DFT results

r²SCAN+U gives Lu₂CoMnO₆ (P2₁/c) a rigidity modulus of 87 GPa and a modulus of elasticity of 228 GPa.

DFT (r2SCAN) gives Al₂Si₂O₅F₄ (P1) a total magnetic moment per atom of 0.00 μB/atom.

DFT (r2SCAN) predicts that Gd₂FeAl₃ (R3̄m) has a theoretical density of 6.32 g/cm³, an energy above the convex hull of competing phases of 35 meV atom⁻¹, an atomization energy per atom of 4.32 eV atom⁻¹ and a density of states at the Fermi level of 0.75 per eV per atom.

DFT (r2SCAN) predicts that Fe₃Rh₂ (R3̄m) has a calculated electronic band gap of 0.00 eV.